Simulation summary

1. Ti₂Sn [I4/mmm, no. 139], neutral interstitial oxygen, 27-atom supercell: N12 DOS within ~0.4 eV of EF 0.979 states/eV per atom